DFT results

With r²SCAN and HSE06, we obtain for Sr$_2$Pb$_2$YCu$_3$O$_8$ (Pmna) (remark: has imaginary modes) an ion-clamped dielectric constant of 5.39, an index of refraction of 2.32, a birefringence magnitude of 0.099, a below-gap reflectance of 0.158, a clamped-ion polarisability of 32.5 Å³ per formula unit and a maximum polar-mode LO frequency ω$_{LO}$ of 676 cm-1.